Calculated properties

crystal	space group	system	method	remark	result
bromine transfer from adsorbed Ta(NH₃)Br₅ to the N-terminated ε-TaN(101̄1) surface to form adsorbed Ta(NH₃)Br₄	-	-	harmonic transition-state theory on rev-vdW-DF2	this method missed its lab check on barriers; the saddle is mainly another motion than the bond's breaking	log10 of the forward rate constant in s⁻¹ (200 °C) 11.5; log10 of the forward rate constant in s⁻¹ (300 °C) 11.6; log10 of the forward rate constant in s⁻¹ (400 °C) 11.6; log10 of the backward rate constant in s⁻¹ (300 °C, per site at unit coverages) -18.7
monoclinic ZrO2	P21/c	Ar migration by the interstitial mechanism, path: the lowest for long-range travel within one plane, charge 0	DFT-HSE06	not checked against measurements	migration barrier 2.38 eV; migration volume (positive if pressure raises the barrier) 10.0 Å³; slope of the migration barrier with tensile biaxial strain in the (001) plane -201 meV/%; slope of the migration barrier with tensile strain under uniaxial stress along [100] -76 meV/%
bare Rh(111)	-	Cl atom (bonded to 3 Rh of the surface) of reacted SiCl2 (split into ClSi (on Rh) and Cl (on Rh)), coverage 1.01 per nm²	PBEsol ΔSCF on r2SCAN+rVV10 geometries	not checked against measurements; other products may be lower	core-level Cl 2p3/2 binding-energy shift (relative to Cl bonded to Si in gaseous SiCl2, after adding the adsorbate-free surface's work function) -2.12 eV
the gas-phase dissociation OsH3 → OsH2 + H	-	-	r2SCAN-D4//ωB97X-D3(BJ)	not checked against measurements	bond dissociation energy at 0 K 3.04 eV
Σ13 (31-40) twin boundary in WC-type MoP	-	-	DFT-r2SCAN	not checked against measurements	work of separation 3.68 J/m²
low-density amorphous structure of InGaZnO₄ at 5.24 grams per cubic centimetre	-	O atom (bonded to 2 In and 2 Zn at 1.94 to 2.43 Å), non-defective cell, melt-quench realization 7	LAK on r2SCAN geometries	such values missed their lab check; a learned potential made the glass	quadrupole coupling C_Q of ¹⁷O 2.10 MHz
the gas-phase ion-pair formation e⁻ + AsH2(OMe) → AsH(OMe)⁺ + H⁻ + e⁻	-	-	CCSD(T)//ωB97X-D3(BJ)	not checked against measurements	thermochemical threshold energy at 0 K 10.15 eV
gas-phase reaction Al(CH3CH(CH3)O)(CH3)2 + cyclo[CH2SiH2CH2SiH2] → Al(CH2SiH2CH2SiH2OCH(CH3)2)(CH3)2	-	second reactant: a molecular model of a carbosilane ring of two Si; surface modeled: a low-k organosilicate	r2SCAN-D4//ωB97X-D3(BJ)	not checked against measurements; another of the model's groups binds in the highest saddle, which may lie too low	activation enthalpy at 298 K (from separated reactants, singlet path) -11.1 kJ/mol
monoclinic HfO2(010) between TiN(001) electrodes	-	added F atom (bonded to 2 Hf at 2.10 to 2.34 Å and 1 Ti at 2.17 Å; 2.1 Å into the monoclinic HfO2(010) from the electrode's outer plane) at F on O's site (2.1 Å into the monoclinic HfO2(010) from the electrode's outer plane) in a stack	r2SCAN ΔSCF	atoms' shifts narrowly missed their lab check; one small model of the interface; the stack has a lower, rebuilt form; includes a wider rearrangement of the stack; atoms move off their sites; the oxide's binding energies are probably too high	core-level F 1s binding energy (from the Fermi level, calibrated to one measured line) 686.33 eV
bare (111) face of platinum	-	reaction Hf(OtBu)4 → Hf(OtBu)3* + OtBu* (Hf(OtBu)4 = tetrakis(tert-butoxo)hafnium), 1.67 nm² periodic slab, gas held at 10 Pa	transition-state theory on optB88-vdW//r2SCAN+rVV10	r2SCAN+rVV10 missed its lab check on sticking probabilities; its electronic state is in doubt; the saddle may be that of another motion; with estimated vibrations	log10 of the rate constant of the reaction from the adsorbed state in s⁻¹ (250 °C) 5.9
amorphous Si₃N₄ substrate covered with NH₂ at 4.3 per nm² and NH at 4.3 per nm²	-	etch step (*N)3Si(NH2) + HF(g) + H2O(g) → (*N)3SiF + H2O(g) + NH3(g) (HF replacing NH2, with H2O as the proton's relay), four-coordinate Si site, Si-N = 1.72/1.75/1.77/1.77 Å in the initial state, 1.72 Å bond dissociates, 1.16 nm² periodic cell	HSE06-D3(BJ)//r2SCAN+rVV10	one patch of a glass that a learned potential made; one site of one small amorphous model; the saddle covers only a later part of the step; the surface is metastable, as it has a lower form	calculated gap of the thin slab with its surface states (at the transition state) 4.37 eV
non-crystalline TiO₂ with 4.1 surface OH groups per square nanometer	-	tricarbonyl(trimethylenemethane)ruthenium adsorbed on a full inhibitor layer of pyridine (bound by pyridine + H* → C5H6N*; 1.4 per nm²), less one molecule per cell,, slab cell with a surface area of 1.46 nm²	transition-state theory on r2SCAN+rVV10	not checked against measurements; one patch of a glass that a learned potential made; with estimated vibrations	Arrhenius activation energy of molecular desorption (250 °C) 0.57 eV; log10 of the prefactor of molecular desorption in s⁻¹ (250 °C) 17.6; log10 of the rate constant of molecular desorption in s⁻¹ (150 °C) 10.7; log10 of the rate constant of molecular desorption in s⁻¹ (250 °C) 12.0; log10 of the rate constant of molecular desorption in s⁻¹ (350 °C) 12.9